Calculations on interstitial Ni (Ni_i) diffusion in zirconium (No. 194) with optB86b-vdW on r2SCAN geometries (remark: not checked against measurements) yield a solution energy at the highest saddle point, relative to bulk Ni of 0.93 eV.

With r2SCAN meta-GGA, we obtain for interstitial Ru (Ru_i) diffusion in zirconium boride (No. 191) (remark: not checked against measurements; may not be converged with the cell's size) a solution energy at the highest saddle point, relative to bulk Ru of 11.12 eV.